Simulation summary

| Compound | System | lab value | Method | Remark | Result |
|---|---|---|---|---|---|
| LiCl (001) covered by Zn (0001) | - | - | r2SCAN+rVV10 with HSE06 band edges | - | Schottky barrier height for electrons 4.09 eV |
| layered LiNbO2 (0001) covered by hexagonal MoC (11-20) | - | - | r2SCAN+rVV10 with HSE06 band edges | this method failed a lab check: a barrier's change between two metals on one substrate | Schottky barrier height for electrons 1.93 eV; Schottky barrier height for holes 0.43 eV |
| hexagonal Hf5Ge3 (10-10)/double perovskite Ca3WO6 (010) | - | - | r2SCAN+rVV10 | this method failed a lab check: work of separation | work of separation per unit area 2.94 J m-2 |
| cubic ScAl3 (110)/tetragonal Cr5B3 (101) | - | - | r2SCAN+rVV10 | - | work of separation per unit area 3.56 J m-2; shortest distance across the interface 2.08 Å; Φ(ScAl3) − Φ(Cr5B3) -0.82 eV |
| Zr3Ir on GaN(10-10) | - | - | r2SCAN with HSE06 band edges | this method failed its lab check | Schottky barrier height for electrons 0.94 eV; Schottky barrier height for holes 2.21 eV |
| chalcopyrite MgGeP2 (001)/tetragonal ZnSnAs2 (100) | - | - | r2SCAN+rVV10 | - | minimum film–substrate interatomic distance 2.33 Å |
| Ta2Co contact on 6H-SiC (0001) | - | - | r2SCAN with HSE06 band edges | this method failed its lab check | Schottky barrier height for electrons 0.45 eV; Schottky barrier height for holes 2.46 eV |
| cubic AlAs (110) covered by trigonal Ni2In3 (10-10) | - | - | r2SCAN+rVV10 with HSE06 band edges | this method failed a lab check: a barrier's change between two metals on one substrate | Schottky barrier height for electrons 0.89 eV; Schottky barrier height for holes 1.09 eV |
| LaScO3/SrHf0.5Ti0.5O3 on PrScO3(001) | - | - | a dielectric-dependent hybrid with spin–orbit coupling | this method failed a lab check: barrier for electrons | conduction band offset ΔEc (positive if lower in LaScO3) -1.668 eV |
| cubic SrTiO3 (110)/orthorhombic RuSb2 (110) | - | - | r2SCAN+rVV10 | - | work of separation per unit area 0.59 J m-2; shortest distance across the interface 2.08 Å; interface dipole potential step ΔV -0.52 eV |
| tetragonal zirconia-type HfO2 (101) covered by Au (111) | - | Au on HfO2: Schottky barrier for electrons 3.7 eV (ALD film on (100) Si, internal photoemission) | r2SCAN+rVV10 with HSE06 band edges | - | Schottky barrier height for electrons 2.90 eV |
| Zr5Si3 contact on Si (100), with Cl segregated at the interface | - | - | r2SCAN with HSE06 band edges | this method failed its lab check | Schottky barrier height for electrons 0.31 eV; Schottky barrier height for holes 0.81 eV |
| 2D heterostructure MoSeTe/PtSe2 | - | - | r2SCAN+rVV10 | - | interlayer binding energy per unit area 16.22 meV Å⁻²; interlayer spacing 3.681 Å; potential step due to the interface dipole -0.208 eV |
| R-3c Zr3O(0001) on P-6c2 BaTiSi3O9(11-20) | - | - | r2SCAN+rVV10 with HSE06 band edges | this method failed a lab check: a barrier's change between two metals on one substrate | Schottky barrier height for electrons 0.52 eV; Schottky barrier height for holes 4.54 eV |
| trigonal Si3N4 (10-10)/fcc Pd (110) | - | - | r2SCAN+rVV10 | this method missed its lab check | total (electronic + ionic) out-of-plane dielectric constant of the film 7.84 |
| single-layer PdSe2 on a Cu (100) electrode | - | - | r2SCAN+rVV10 with HSE06 band edges | the sheet didn't stay whole; this method failed a lab check: a barrier's change between two contacts, against spectra | Schottky barrier height for electrons 0.912 eV; Schottky barrier height for holes 1.333 eV |
| tetragonal CuGaSe2 (110)/cubic AlAs (110) interface | - | - | r2SCAN+rVV10 with dielectric-dependent hybrid r2SCAN band edges | this method missed its lab check | conduction band offset ΔEc (positive if lower in AlAs) -0.53 eV |
| a-ZrO2–crystalline Zr3Nb interface, interfacial oxygen 7 nm⁻² | - | - | r²SCAN | a learned potential made the glass; this method failed its lab check | effective metal work function 3.501 eV |
| NiSi2 on Si(001), with segregated O | - | - | r2SCAN with HSE06 band edges | this method failed its lab check | Schottky barrier height for electrons 0.30 eV; Schottky barrier height for holes 0.82 eV |
| perovskite YScO3 (100) covered by C15 HfMo2 (110) | - | - | r2SCAN+rVV10 with HSE06 band edges | this method failed a lab check: a barrier's change between two metals on one substrate | Schottky barrier height for electrons 1.97 eV; Schottky barrier height for holes 4.34 eV |
| hexagonal AlN (10-10)/cubic CaTe (100) interface | - | - | r2SCAN+rVV10 with HSE06 band edges | - | valence band offset ΔEv (positive if lower in CaTe) -1.66 eV; conduction band offset ΔEc (positive if lower in CaTe) 1.96 eV |
| Bi2O3 (010) covered by Pd (111) | - | - | r2SCAN+rVV10 with HSE06 band edges | - | Schottky barrier height for electrons 1.70 eV |
| C49-TiSi2(021)/Si(110):As_Si, interface site | sheet concentration of 1.19×10¹⁴ atoms/cm² | - | HSE06 | the contact is strongly strained; an idealized interface; the same calculation in r2SCAN failed its lab check | ΔE vs. main interface site (Si site, Si interior) 1.21 eV; E_rel (substitutional, Si atomic layer 3, main interface site = 0) 0.79 eV; energy with respect to the main interfacial site when replacing Si in the first atomic layer of silicon 0.00 eV; site energy of the impurity at a bulk Si lattice site in C49-TiSi2 with respect to the main interface site 0.94 eV |
| hexagonal LaGa2 (0001)/rhombohedral Ga2O3 (0001) | - | - | r2SCAN+rVV10 | this method failed a lab check: work of separation | work of separation per unit area 2.39 J m-2 |
| rhombohedral B13C2 (01-12)/cubic ZnS (110) | - | - | r2SCAN+rVV10 | this method failed a lab check: work of separation | work of separation per unit area 1.93 J m-2 |
| Cr3Si contact on Si (100), with Ca segregated at the interface | - | - | r²SCAN | - | interface energy 1.42 J m-2 |
| pyrochlore Gd2Ti2O7 (110)/cubic Ge (110) | - | - | r2SCAN+rVV10 | - | work of separation per unit area 0.79 J m-2; shortest distance across the interface 1.92 Å; interface dipole potential step ΔV -1.38 eV |
| P63/mmc PtSn(10-10) on P31c Si3N4(10-10) | - | - | r2SCAN+rVV10 | this method failed a lab check: work of separation | work of separation per unit area 1.80 J m-2 |
| cubic LaN (100)/tetragonal SrTiN2 (001) | - | - | r2SCAN+rVV10 | - | work of separation per unit area 1.77 J m-2; shortest distance across the interface 2.60 Å; interface dipole potential step ΔV 0.95 eV |
| hexagonal Hf (0001)/perovskite GdScO3 (110) | - | - | r2SCAN+rVV10 | this method failed a lab check: work of separation | work of separation per unit area 2.50 J m-2 |
| LaB6 on GaN(000-1) | - | - | r²SCAN | - | interface energy 2.24 J m-2 |
| a-ZrO2–Tc3Pt interface | - | - | r²SCAN | a learned potential made the glass; this method failed a lab check: effective work function on HfO₂ | effective metal work function 4.451 eV |